crystal & case & functional & N↑ − N↓ summed over all Fe atoms [electrons] & N↑ − N↓ summed over all Ga atoms [electrons] & N↑ − N↓ summed over all Li atoms [electrons] & N↑ − N↓ summed over all O atoms [electrons] \\
\hline
monoclinic gallium oxide & Liᵢ–Fe(Ga), S = 5/2 center of charge +1 and roughly C1 symmetry, on the Ga site coordinated by 6 O at 2.00 Å on average & r2SCAN on HSE06 geometries & 4.21 & 0.04 & 0.01 & 0.75 \\